DFT results

Formula & Symmetry & Theory & Heat of formation [eV/atom] \\
\hline
pyrochlore Mn2In2O7 & - & r²SCAN+rVV10 & -2.02 \\
Ca2ScMn6Si6 & I4/mmm, no. 139 & DFT (r2SCAN) & -0.49 \\